First-principles data

At the r²SCAN level, TaCoRuIr (Pmmm, No. 47) shows an enthalpy of formation of -0.37 eV/atom.

At the r²SCAN+rVV10 level, Rb2EuCdBi2 (P-4m2, No. 115) shows an enthalpy of formation of -0.67 eV/atom.

According to r²SCAN, Zr12TiIn3 (P4/mmm, No. 123) has an enthalpy of formation of -0.20 eV/atom.

At the r²SCAN+rVV10 level, TeS2 (Pbcn) shows an enthalpy of formation of 0.08 eV/atom.

At the r²SCAN+rVV10 level, Hg5Sb2Br5 (P-1) shows an enthalpy of formation of -0.31 eV/atom.

At the r²SCAN+U+rVV10 level, CuSb2F8 (C2/m, No. 12) shows an enthalpy of formation of -2.25 eV/atom.

At the r²SCAN level, Lu2Ni2In (Cmmm, No. 65) shows an enthalpy of formation of -0.55 eV/atom.

According to r²SCAN, CrSbSe (P213) has an enthalpy of formation of -0.41 eV/atom.

According to r²SCAN, Ba2Mg4Sn3Sb (P-4m2, No. 115) has an enthalpy of formation of -0.61 eV/atom.

At the r²SCAN+rVV10 level, Rb2LiAsS4 (Fddd, No. 70) shows an enthalpy of formation of -1.00 eV/atom.

At the r²SCAN level, Ba4AgP (P4/mmm) shows an enthalpy of formation of -0.55 eV/atom.

According to r²SCAN, Cm2OS2 (P21/c) has an enthalpy of formation of -2.76 eV/atom.

At the r²SCAN level, Pd4Au4Zn (I4/mmm) shows an enthalpy of formation of -0.19 eV/atom.

According to r²SCAN, Ca2RuPt3Ge4 (P-4m2, No. 115) has an enthalpy of formation of -0.80 eV/atom.

At the r²SCAN+U level, CaNi2RuO6 (R3, No. 146) shows an enthalpy of formation of -1.57 eV/atom.

At the r²SCAN+U level, MgMnV5O12 (P1) shows an enthalpy of formation of -2.44 eV/atom.